Calculated properties

Calculations on InAl$_{2}$As$_{3}$ [Imm2, No. 44] with HSE06 yield a theoretical least direct gap of 1.89 eV and a density of 4.43 g/cm³. With r²SCAN, we obtain for GaSi3N5 [P63/mmc] a theoretical least direct gap of 2.50 eV. In experiments on Fe2O3 (R-3c), the smallest direct gap is 2.58 eV (corundum, photoelectrochemical spectral response). Calculations on α-Fe2O3 [R-3c] with r²SCAN+U+rVV10 yield a theoretical least direct gap of 2.46 eV. Experimentally, ZnAl2Se4 (I-4) has a band gap of 3.5 eV (single crystal, 298 K). Calculations on zinc aluminum selenide [Fd$\bar{3}$m, No. 227] with HSE06 yield a theoretical least direct gap of 2.58 eV. Calculations on La$_{2}$MgSnTe$_{6}$ [P6$_{3}$/mmc, No. 194] with r²SCAN+rVV10 yield a theoretical least direct gap of 0.10 eV. With HSE06, we obtain for holmium oxide bromide [P4/nmm, No. 129] (remark: 4f levels left out) a theoretical least direct gap of 5.59 eV. Calculations on BaLaNbVO6 [R-3] with HSE06 yield a theoretical least direct gap of 1.72 eV, a density of 6.53 g/cm³ and an energy above competing phases of 26 meV/atom. Calculations on CaMgBe$_{4}$P$_{4}$ [P$\bar{3}$m1, No. 164] with r²SCANh yield a theoretical least direct gap of 2.41 eV, a density of 2.47 g/cm³ and an energy above competing phases of 3 meV/atom. Calculations on TiV$_{2}$O$_{4}$ [Fmm2, No. 42] with r²SCAN+U yield a theoretical least direct gap of 1.20 eV. Calculations on BaY2Te4 [C2/m] with HSE06 yield a theoretical least direct gap of 1.77 eV and a theoretical band gap with spin-orbit coupling of 1.34 eV. Calculations on Zn$_{3}$AlAs$_{3}$ [P6$_{3}$mc, No. 186] with r²SCAN+rVV10 yield a theoretical least direct gap of 0.45 eV. Calculations on LaTiSbS$_{6}$ [P6$_{3}$22, No. 182] with r²SCAN+rVV10 yield a theoretical least direct gap of 0.77 eV. Calculations on metaboric acid [P2$_{1}$2$_{1}$2$_{1}$, No. 19] with HSE06 yield a theoretical least direct gap of 8.97 eV. Calculations on Be4Mo2CN4 [R3m] with HSE06 yield a theoretical least direct gap of 1.75 eV. As measured, In0.5Ga0.5P (R3m) has a band gap of 1.85 eV (CuPt-ordered, 298 K, ordered alloy, smallest gap observed). Calculations on CuPt-ordered In$_{0.5}$Ga$_{0.5}$P with r²SCAN yield a theoretical least direct gap of 1.09 eV. Calculations on SnSb$_{2}$O$_{7}$ [Cmmm, No. 65] with r²SCAN+rVV10 yield a theoretical least direct gap of 1.09 eV. Calculations on MnRh$_{2}$O$_{5}$H [P$\bar{6}$m2, No. 187] with HSE06 yield a theoretical least direct gap of 2.53 eV. Calculations on V$_{2}$SiO$_{4}$ [Pnma, No. 62] with HSE06 yield a theoretical least direct gap of 3.13 eV. Calculations on Ca$_{2}$MnTaO$_{6}$ [P2$_{1}$/c, No. 14] with r²SCAN yield a theoretical least direct gap of 0.63 eV. With r²SCAN, we obtain for CuAl$_{3}$O$_{5}$ [Cm, No. 8] a theoretical least direct gap of 2.74 eV.